{"compound": "CrMnSb2", "space_group": "No. 164", "method": "r²SCAN", "ΔH_f [eV atom⁻¹]": -0.2}
{"compound": "Y2MgPd3", "space_group": "P-3m1", "method": "r²SCAN", "ΔH_f [eV atom⁻¹]": -0.8}
{"compound": "Mg2HgCdSe4", "space_group": "No. 121", "method": "r²SCAN+rVV10", "ΔH_f [eV atom⁻¹]": -1.0}
{"compound": "HgZnO2", "space_group": "No. 166", "method": "HSE", "ΔH_f [eV atom⁻¹]": -0.8}
{"compound": "Zr3O", "space_group": "No. 155", "method": "r²SCAN", "ΔH_f [eV atom⁻¹]": -1.5}
{"compound": "BaSm2O4", "space_group": "Pnma", "method": "r²SCAN", "ΔH_f [eV atom⁻¹]": -3.5}
{"compound": "Dy3Rh2In3", "space_group": "P-62m", "method": "r²SCAN+rVV10", "ΔH_f [eV atom⁻¹]": -0.8}
{"compound": "LaIrSi-type BaPtAs", "method": "r²SCAN+rVV10", "ΔH_f [eV atom⁻¹]": -1.1}
{"compound": "SrPbTi2O6", "space_group": "No. 123", "method": "r²SCAN", "ΔH_f [eV atom⁻¹]": -3.0}
{"compound": "HfTi2N4", "space_group": "No. 63", "method": "r²SCAN+rVV10", "ΔH_f [eV atom⁻¹]": -1.8}
{"compound": "double perovskite Y2NiMnO6", "method": "r²SCAN", "ΔH_f [eV atom⁻¹]": -2.9}
{"compound": "ZrTiS6", "space_group": "No. 6", "method": "r²SCAN+rVV10", "ΔH_f [eV atom⁻¹]": -1.3}